DFT results

RPBE//r2SCAN+rVV10 predicts that the reaction HCl(g) → HCl(surface, split or whole) on initially clean, siloxane-terminated α-quartz SiO2(0001) surface after adsorption of 0.7 HCl molecules per nm² (lateral cell area of 1.44 nm²) (remark: not checked against measurements; a rebuilt layer, which a real surface needn't reach) has an average ΔE of reaction over the coverage range from zero to the present coverage of -0.68 eV.
ωB97X-D3(BJ) predicts that gaseous GeCl4 (name: germanium tetrachloride) has a Hirshfeld charge on Ge of 0.42 e and a per-atom Cl Hirshfeld charge of -0.10 e.
r2SCAN+rVV10 gives a free-standing (100) slab of monoclinic (P21/c) ZrO2 with 6 cation layers (adsorbate-free) (remark: not checked against measurements) a surface stress along the 5.23 Å cell edge (tensile positive) of 0.71 N/m, a transverse surface stress (90° to the 5.23 Å cell axis, tensile > 0) of -0.63 N/m and an absolute in-plane shear surface stress parallel to the 5.23 Å cell edge of 0.00 N/m.
B2GP-PLYP-D3(BJ)//ωB97X-D3(BJ) gives dissociative electron capture by gaseous PH2I to give PH2⁻ and atomic iodine (remark: not checked against measurements) a thermodynamic energy threshold E_thr at 0 K of 0.96 eV.
B2GP-PLYP-D3(BJ)//ωB97X-D3(BJ) gives the gas-phase dissociative ionization e⁻ + AlMeCl → AlMe⁺ + Cl + 2 e⁻ (remark: not checked against measurements) a thermodynamic energy threshold E_thr at 0 K of 11.29 eV.
transition-state theory on ωB97M-V//r2SCAN+rVV10 gives HfI4 adsorbed on a full inhibitor layer of butanethiol (bound by BuSH + OH* → C4H9S* + H2O; 3.3 per nm²), less one molecule per cell, on amorphous HfO2 with 6.7 OH per nm² (1.19 nm² cell) (remark: not checked against measurements; one patch of a glass that a learned potential made; with estimated vibrations) an Arrhenius desorption activation energy of the intact molecule at 250 °C of 1.89 eV, a log10 of the molecular desorption rate constant in s⁻¹ at 150 °C of -3.7, a log10 of the molecular desorption rate constant in s⁻¹ at 250 °C of 0.7 and a log10 of the molecular desorption rate constant in s⁻¹ at 350 °C of 3.6.
ωB97X-D3(BJ) gives the reactant complex of the gas-phase insertion TaF5 + SiF2 → Ta(SiF3)F4 (singlet) an entropy with respect to the infinitely separated reactants (298 K, 1 bar) of -160.7 J/(mol K), a length of the extra tantalum-fluorine bond connecting the two reaction partners of 2.08 Å, a Ta-F Mayer bond order (extra bond between the reactants) of 0.47 and a Hirshfeld partial charge summed over the first reactant's atoms of 0.00 e.
ωB97M(2) with measured sublimation enthalpies gives the reaction Ru(acac)2(CO)2(g) + 1/9 (CH3)3CNH2(g) → Ru(s) + Hacac(g) + 16/9 CH3CCH(g) + 2 CO2(g) + 1/9 HCN(g) (Hacac: acetylacetone (enol), acac: acetylacetonate) (remark: the same calculation in ωB97M-V missed its lab check) a ΔHr at 298 K of 3.30 eV.